{"compound": "SiBAs", "space_group": "Imm2", "system": "(010) facet", "method": "DFT (r2SCAN)", "specific surface energy [J m-2]": 1.25}
{"compound": "Sc5S4Cl2", "space_group": "P3m1", "method": "DFT (r2SCAN)", "formation energy [eV per atom]": -2.15}
{"compound": "NiCo2As2O8", "space_group": "C2/m", "system": "temperature: 300", "method": "Boltzmann equation in PET-OMat, on a structure that the potential relaxed and DFT didn't", "relative coherence contribution to the lattice thermal conductivity at 300 K (BTE, machine-learned potential) [%]": 3.89, "proportion of heat-carrying phonon scattering due to 4-phonon interactions at 300 K (Peierls-Boltzmann equation, machine-learning force field) [%]": 3.8, "κ-weighted median phonon MFP (MLIP, BTE, 300 K) [nm]": 38.4, "BTE-calculated a-axis lattice thermal conductivity κL at T = 300 K using a machine learning potential (MLP) [W m-1 K-1]": 8.17, "b-axis lattice thermal conductivity at 300 K (machine-learned interatomic potential, phonon BTE) [W m-1 K-1]": 8.15, "c-axis lattice thermal conductivity at 300 K from the Boltzmann transport equation with a machine-learned potential [W m-1 K-1]": 8.85}
{"compound": "stannite-type Cu2CdGeTe4", "method": "r²SCAN+rVV10", "highest principal lattice thermal conductivity (LTC) at 300 K from an r2SCAN phonon BTE calculation [W m-1 K-1]": 5.54}